Compound & Space group & Case & Functional & Remark & Result \\
\hline
AlBaBO$_3$F$_2$ & No. 190 & -0.75% strain applied along the [0001] axis & PET-OMAD-S+D3(BJ) (machine-learned potential) & - & ΔE vs. the undeformed cell 0.188 meV/atom; uniaxial stress (+ tensile, − compressive) -0.689 GPa \\
Al$_3$Y$_2$BN$_6$ & No. 156 & - & MACE-MPA-0 (machine-learned potential) & - & formation energy -0.98 eV per atom \\
OsMg$_2$H$_6$ & No. 225 & (111) plane strained biaxially by -1.5% & GW (G0W0 from PBE) & - & computed direct gap E$_g$,dir 4.689 eV \\
Ga$_2$MgAs$_2$ & No. 166 & - & MACE-MPA-0 (machine-learned potential) & without LO-TO splitting & highest-frequency Γ mode without LO–TO splitting 237 1/cm \\
ordered W$_{0.5}$Mo$_{0.5}$S$_2$ & - & two-dimensional (2D) nanosheet, under an in-plane biaxial strain of +2.25% & GFN1-xTB (tight binding) & without LO-TO splitting & highest-frequency Γ mode without LO–TO splitting 418 1/cm \\
W2SSe3 & P-3m1 & P-3m1 order with 5% unlike pairs & PBE+D3(BJ) & - & average volume per atom 19.2 A^3/atom \\
Ga3AlSb4 & Cm & +1.2% biaxial strain in the (001) plane & PBEsol & - & average volume per atom 29.2 A^3/atom \\
Hg2Si2S3Te3 & C2/m & - & PET-OMAD-S (machine-learned potential) & doubtful: it includes the strain energy of another functional's geometry & formation energy -0.06 eV per atom \\